Calculated properties

With HSE06, we obtain for Hg2Mg2Se3Te (P-4m2) (-1.6% biaxial strain in the (100) plane) (remark: without LO-TO splitting) a top optical phonon of 295 cm-1.